Simulation summary

With rev-vdW-DF2//r²SCAN+rVV10, we obtain for Mo(NMe2)4 adsorbed on α-cristobalite SiO2(101) with 4.9 single silanols per nm² (molecular adsorbate, areal density 0.61 nm⁻²) (remark: the same calculation in r2SCAN+rVV10 missed its lab check) an adsorption energy (negative if bound) of -0.82 eV.
With r²SCAN, we obtain for an H atom (neighbours Ga at 1.67 Å (which has 4 O), Ga at 1.73 Å (3 O); nearest O at 2.56 and 2.62 Å) at an O vacancy holding one H (charge -1; as H on metal; the missing O was bonded to 1 In and 2 Ga; nearest metals Ga at 1.7 Å, Ga at 1.8 Å, In at 2.5 Å, Ga at 3.4 Å and Zn at 3.4 Å) in amorphous InGaZnO4 generated with a cooling rate of 270 K/ps (remark: such values missed their lab check, which had only other elements; a learned potential made the glass; metals trap two of the electrons, and in HSE06 such forms are almost never as stable as charge +1; includes a lasting rearrangement of the glass) a quadrupole coupling C_Q of ²H of 0.100 MHz and a field-gradient asymmetry η of 0.04.